First-principles data

the study of adsorption in HSE06+D4 (starting from r²SCAN+rVV10's structures) gives the orthorhombic AgNi(CN)4 (001) surface (Cmcm, No. 63) a HSE06-D4 adsorption energy of CO of -0.14 eV.